Computed values

We ran r²SCAN on an In atom (bonded to 4 O; to 5 O without the defect; 1.88 Å from the defect) at an O vacancy (charge 0; the missing O was bonded to 3 In; nearest metals In at 1.6 Å, In at 1.9 Å, In at 2.1 Å, In at 3.6 Å and In at 3.6 Å) in amorphous In-Zn mixed oxide with a molar In-to-Zn ratio of 5:1 (remark: not checked against measurements; a learned potential made the glass; with the core hole its sign may differ) and found that its In 1s binding energy shift without final-state effects, relative to the In average in the defect-free film is 0.40 eV and its initial-state In 1s core-level shift (CLS) from the same atom's binding energy in the pristine structure is 0.55 eV.
When an interstitial Pt atom in As2Se3 (space group C2/m, No. 12) is calculated with DD-RSH-CAM, the d_min(Pt–As), q = +2 is 2.32 Å, the d_min(Pt–As), q = 0 is 2.38 Å and the d_min(Pt–Se), q = -2 is 2.42 Å.
When Te on Si's site next to interstitial C in diamond cubic Si (space group Fd-3m) (net spin 0 μB at charge +2 and 1 μB at charge +1) is calculated with DD-r²SCAN, the mass-weighted structural difference ΔQ = (Σ mi ΔR_i²)^½ between charge states +2 and +1 is 6.00 amu^½ Å and the maximum displacement of any atom between the q = +2 and q = +1 geometries is 0.59 Å.
We ran r²SCAN on an O atom (neighbours Ga at 1.99 Å (which has 6 O), Ga at 2.01 Å (4 O), Zn at 2.08 Å (4 O), Ga at 2.17 Å (5 O); 2.62 Å from the defect) at an O vacancy (charge +1; the missing O was bonded to 2 Ga and 1 Zn; nearest metals Ga at 1.7 Å, Ga at 1.8 Å, Zn at 2.1 Å, Zn at 3.1 Å and Ga at 3.3 Å) in amorphous Ga-Zn mixed oxide with a molar Ga-to-Zn ratio of 2:1 (remark: not checked against measurements; a learned potential made the glass; this form is never the stable one in HSE06) and found that its oxygen-17 isotropic hyperfine coupling (HFC) is -85.0 MHz, its principal ¹⁷O hyperfine coupling constant of smallest magnitude is -66.0 MHz, its intermediate-magnitude ¹⁷O A-tensor principal component is -67.0 MHz and its ¹⁷O hyperfine principal value (largest in magnitude) is -121 MHz.
When a Cl atom (in Cl3HMoO2; bonded to Mo) of the adsorbed product of the step O-MoCl4* + H2O2 → O-MoCl3(OOH)* + HCl (earlier: MoCl5 binds at O-H and loses Cl as HCl) on (101)-oriented α-cristobalite SiO2 with a single-silanol surface concentration of 4.9 × 10¹⁴ cm⁻² (coverage 0.61 per nm²) is calculated with r²SCAN+rVV10 (remark: the product may have lower forms), the r(Cl-Mo) is 2.26 Å and the z coordinate relative to the highest non-hydrogen atom of the slab without adsorbate is 2.7 Å.
We ran r²SCAN+rVV10 on the etch step (*Ge)2(*GeH)SiH + HCl(g) → (*Ge)(*GeH)SiHCl + *GeH (HCl breaking the Si-Ge back bond) on Si0.5Ge0.5(100)-2×1 with one H saturating the dangling bond of each dimer atom (at the Si that starts bonded to H at 1.49, Ge at 2.38, Ge at 2.39 and Ge at 2.45 Å, whose 2.38 Å bond breaks, 1.22 nm² cell) (remark: one random arrangement of the alloy) and found that its ΔE_ZPE, adsorbed reactant to TS is -0.05 eV, its zero-point energy correction to the TS energy with respect to the isolated reactants is -0.02 eV, its ΔZPE for reactant adsorption is 0.03 eV and its zero-point energy difference, product minus isolated reactants is 0.05 eV.
We ran DD-PBE0 on HSE06 geometries on a defect pair of Mn replacing Ga and Zn replacing Ga in GaN (charge -1, spin 2, about Cs symmetry, nucleus: Zn with 4 N at 2.02 to 2.09 Å, part of the defect, 3.11 Å from the atom with the most spin) and found that its zinc-67 nuclear quadrupole coupling constant (NQCC) is 9.75 MHz and its Voronoi atomic spin population ρ is 0.001 electrons.
When the reaction Al(CH3CH(CH2)CH3)(dmap)* → Al(dmap)* + CH3CH(CH2)CH3* on Al/Cu-terminated η2-CuAl(001) (axes b < c < a) (dmap: 1-dimethylamino-2-propoxide) is calculated with optB88-vdW//rev-vdW-DF2 (remark: this method puts whole depositions too far uphill), the reaction energy at infinite separation of the adsorbed species is -0.03 eV.
When Tc on Hf's site in monoclinic HfO2 (space group P21/c) (charge +3, atom: O with 1 Tc at 1.80 Å and 2 Hf at 2.27 to 2.32 Å, 1.8 Å from the defect) is calculated with r²SCAN, the ground-state Bader charge of O is -0.96 e and the change in O Bader charge relative to the perfect crystal is 0.33 e.
We ran rev-vdW-DF2//r²SCAN+rVV10 on the reaction Zr(SCH3)* + 3 F* → Zr vacancy + ZrF3(SCH3)(g) at a top Zr atom (originally bonded to 6 F; already out on the surface, 6.4 Å from its lattice site) on F-covered monoclinic ZrO2(-111), 18.0 F atoms/nm² (in a rebuilt form of the surface, 1.33 nm² cell) (remark: not checked against measurements; the surface has many rebuilt forms, and lower ones may exist; the surface is metastable, as it has a lower form) and found that its energy to desorb the etch product is 2.09 eV.
We ran harmonic transition-state theory on r²SCAN+rVV10//rev-vdW-DF2 on oxygen transfer to the surface (MoO2Br2* → MoOBr2* + O*) on tetragonal MoSi2(112) with Si termination and an initial O adatom density of 12.1 nm⁻² (1.24 nm² cell) (remark: the same calculation in rev-vdW-DF2 missed its lab check on clean surfaces' barriers; the surface itself rearranges; the layer rearranges into a higher form than its reference, and a lower one may exist; it may split as it lands; the layer has a lower arrangement that the search missed; may include a further rebuilding of the surface; only an estimate, as no saddle converged; may be too fast, as any rise to the separated fragments isn't counted) and found that its base-10 logarithm of the forward reaction rate constant in s⁻¹ at 200 °C is 0.0, its base-10 logarithm of the forward reaction rate constant in s⁻¹ at 300 °C is 2.1 and its base-10 logarithm of the forward reaction rate constant in s⁻¹ at 400 °C is 3.5.
When polar orthorhombic (Pca21) ZrO2 with Y on 3.12% of the cation sites and Cl on 1.56% of the anion sites (stress-free, one quasi-random Zr31YO63Cl cell, uniform polarization reversal with oxygen crossing the cation planes, through Pbcm) is calculated with r²SCAN+rVV10 (remark: this method missed its lab check; real films switch at far lower fields), the intrinsic coercive field from the maximum slope of the switching path, forward is 13.3 MV/cm and the intrinsic coercive field for backward switching, from the steepest slope of the energy path is 12.8 MV/cm.